rev-vdW-DF2//r2SCAN+rVV10 run on α-cristobalite SiO2(101) with a single-silanol surface concentration of 4.9 × 10¹⁴ cm⁻², reaction O-H* + ZnMe2 → O-ZnMe* + CH4 (first ligand exchange), cell area 1.63 nm² (remark: r2SCAN+rVV10 missed its lab check on barriers) finished: activation energy Ea measured from the adsorbed state = 0.60 eV, E(TS) − E(separated reactants) = 0.21 eV, activation barrier for the reverse reaction, starting from the adsorbed products = 1.49 eV, maximum rise in energy from any state to a later one on the full reaction and desorption profile = 0.60 eV